Calculated properties

Formula; Space group; Case; Functional; Result; expt.
NbMo3Co3; P-6m2, no. 187; -2.25% axial strain along [11-20] at fixed cross-section; DFT-PBEsol; "electronic DOS in a window of about ±0.2 eV centered on the Fermi energy 0.943 states/eV per atom; energy relative to the unstrained structure 9.829 meV atom⁻¹; σ_uniaxial (tensile > 0) -11.16 GPa"; -
MgY2Cu2; P4/mbm; -; r2SCAN+D3(BJ); electronic DOS in a window of about ±0.2 eV centered on the Fermi energy 0.977 states/eV per atom; -
LiTiPb2O6; I4/m, no. 87; -; LDA+U; electronic DOS in a window of about ±0.2 eV centered on the Fermi energy 0.314 states/eV per atom; -
CoAuSn; I4/mmm; at 12 GPa; DFT-r2SCAN; electronic DOS in a window of about ±0.2 eV centered on the Fermi energy 0.649 states/eV per atom; -
FeNi; Pmma; on the lattice of FePd; DFT (LDA); "electronic DOS in a window of about ±0.2 eV centered on the Fermi energy 1.072 states/eV per atom; average vF 2.600 10⁵ m/s; degree of spin polarisation around EF -66.63 %; largest local spin magnetic moment μ_spin 2.691 Bohr magnetons; MCA energy (positive for easy-axis anisotropy) 0.072 meV atom⁻¹; Ku 0.910 MJ/m³"; "unstrained Fe0.5Ni0.5 (alloy, Fm-3m): ordered moment 2.54 μB (single crystal, for Fe, 300 K, disordered, neutron scattering); unstrained FeNi (L1_0, P4/mmm): magnetic anisotropy constant 1.3 MJ/m³ (298 K)"
Ir2AgCuAl6; P3m1; on the lattice of Ni2AgCuAl6; DFT-PBEsol; electronic DOS in a window of about ±0.2 eV centered on the Fermi energy 0.254 states/eV per atom; -
Ta3Cr2; I4/mmm, no. 139; (001) plane strained biaxially by +1.2%; BEEF-vdW; "electronic DOS in a window of about ±0.2 eV centered on the Fermi energy 1.221 states/eV per atom; energy relative to the unstrained structure 4.413 meV atom⁻¹; mean in-plane stress σ∥ (positive = tensile) 3.920 GPa"; -
Mn2PbAl; P4/mmm, no. 123; -; HSE03; "electronic DOS in a window of about ±0.2 eV centered on the Fermi energy 0.551 states/eV per atom; degree of spin polarisation around EF -46.66 %"; -
Ru7Co; Fm-3m, no. 225; (001) plane strained biaxially by -1.6%; HSE12; "electronic DOS in a window of about ±0.2 eV centered on the Fermi energy 0.706 states/eV per atom; energy relative to the unstrained structure 13.26 meV atom⁻¹; mean in-plane stress σ∥ (positive = tensile) -10.72 GPa"; -
Ga2SSe2; P-3m1, no. 164; -; rev-vdW-DF2; "electronic DOS in a window of about ±0.2 eV centered on the Fermi energy 0.372 states/eV per atom; Voigt–Reuss–Hill shear modulus 11.35 GPa; VRH-averaged elastic modulus E 30.53 GPa; elastic stiffness c11 88.51 GPa; elastic stiffness c12 46.27 GPa; elastic stiffness c13 14.72 GPa"; -
LaYSbAs; R3m, no. 160; -; DFT-HSE06; "electronic DOS in a window of about ±0.2 eV centered on the Fermi energy 0.084 states/eV per atom; Voigt–Reuss–Hill shear modulus 41.42 GPa; VRH-averaged elastic modulus E 102.9 GPa; elastic stiffness c11 116.6 GPa; elastic stiffness c12 34.27 GPa; elastic stiffness c13 47.04 GPa"; -
C15 PuPt2; -; -; DFT-r2SCAN; "electronic DOS in a window of about ±0.2 eV centered on the Fermi energy 1.634 states/eV per atom; degree of spin polarisation around EF 71.00 %; largest local spin magnetic moment μ_spin 5.289 Bohr magnetons"; -
Al2Cu; I41/amd; -; DFT-PBEsol; "electronic DOS in a window of about ±0.2 eV centered on the Fermi energy 0.332 states/eV per atom; energy per atom referenced to the I4/mcm structure 73.59 meV atom⁻¹"; -
Zr2Ta2C3; C2/m, no. 12; -; EV93; electronic DOS in a window of about ±0.2 eV centered on the Fermi energy 0.306 states/eV per atom; -
Sc3Cu2Hg; P4/mmm, no. 123; -; DFT-r2SCAN; electronic DOS in a window of about ±0.2 eV centered on the Fermi energy 0.612 states/eV per atom; -
Zr4Ti2TaBi; Amm2, no. 38; -; HSE12s; electronic DOS in a window of about ±0.2 eV centered on the Fermi energy 0.838 states/eV per atom; -